{"compound": "ordered WS₁.₅Se₀.₅", "space_group": "Pmn2₁", "system": "2D slab, layer number N = 1", "method": "PBE+D3(BJ)", "remark": "doubtful", "ionization potential [eV]": 5.30}
{"compound": "ordered Ga₀.₅Al₀.₅N", "space_group": "Cm", "system": "Cd substituting for Al (site 2 of 3), 1 of 9 replaced", "method": "HSEsol", "calculated largest energy gap near the Fermi level [eV]": 2.996, "calculated E_LUMO − E_HOMO [eV]": 0.000, "net magnetic moment of the simulation cell (spin only) [μ_B]": 1, "maximum atom-resolved spin moment [μ_B]": 0.238}
{"compound": "NiPdSi₂", "space_group": "Pmm2", "system": "(1 1 0) facet, t_film = 11.4 Å", "method": "LDA", "E_vac − EF [eV]": 5.00}
{"compound": "ordered In₀.₅Ga₀.₅S", "space_group": "P6₃mc", "system": "2D slab, 2 ML", "method": "r²SCAN+D4", "cleavage energy Ecl [J m⁻²]": 0.24}
{"compound": "Al₃N₄Y", "space_group": "Cmmm", "method": "PET-OMat-S (machine-learned potential)", "V/N [A^3/atom]": 10.1}
{"compound": "FeGeNiSi", "space_group": "P2₁", "system": "(1 0 0) facet, t_film = 4.5 Å", "method": "PBE", "remark": "doubtful", "surface formation energy [J m⁻²]": 1.16}
{"compound": "Cd₄S₄SeZn", "space_group": "Cm", "method": "MS2", "remark": "doubtful: it includes the strain energy of another functional's geometry", "mixing energy relative to Cd₄ZnS₅ and Cd₄ZnSe₅ in the Cm structure [meV atom⁻¹]": 2.935}
{"compound": "FeSi-type OsSi", "space_group": "P213", "system": "(001) surface, 9.5 Å film", "method": "PBEsol", "average distance from each atom to its closest neighbor [angstrom]": 2.370, "z_max − z_min of the slab's atomic positions [angstrom]": 8.264, "minimum interatomic distance [angstrom]": 2.289}
{"compound": "B20 cobalt monosilicide", "method": "SevenNet-l3i5+D3(BJ) (machine-learned potential)", "heat of formation [eV/atom]": -0.76, "experimental value": "formation enthalpy = -100 kJ/mol (298 K)"}
{"compound": "TaNbC2", "space_group": "P-6m2", "method": "PBEsol", "lattice parameter along the a axis [angstrom]": 3.025, "cell parameter along the c axis [angstrom]": 5.710, "density [g cm⁻³]": 10.93, "average distance from each atom to its closest neighbor [angstrom]": 2.255, "minimum interatomic distance [angstrom]": 2.254}
{"compound": "stishovite (silica)", "system": "(1 1 0) facet, t_film = 5.9 Å", "method": "PBE+D3(BJ)", "remark": "doubtful: it includes the strain energy of another functional's geometry", "surface formation energy [J m⁻²]": 1.23, "experimental value": "SiO2 (phase not stated): mean surface energy = 0.287 J/m²"}
{"compound": "TiW₂", "space_group": "Fmmm", "method": "LDA", "calculated band gap Eg [eV]": 0.00}
{"compound": "osmium diselenide", "space_group": "Pa-3", "system": "Bi substituting for Se, 1 of 16 replaced", "method": "PBEsol", "ΔE_sub [eV]": 2.24}
{"compound": "PbCl2-type thorium disulfide", "space_group": "Pnma", "system": "(0 0 1) facet, t_film = 17.1 Å", "method": "PBEsol", "surface formation energy [J m⁻²]": 0.73}
{"compound": "CGeSi₂", "space_group": "P3m1", "method": "PBE", "density of states N(E) averaged over approximately EF ± 0.4 eV [states/eV per atom]": 0.183}
{"compound": "Ge3Si3N8", "space_group": "C2", "system": "neutral Si vacancy (site 1 of 2), 28-atom cell", "method": "rSCAN", "net magnetic moment of the simulation cell (spin only) [μ_B]": 4, "maximum atom-resolved spin moment [μ_B]": 0.281}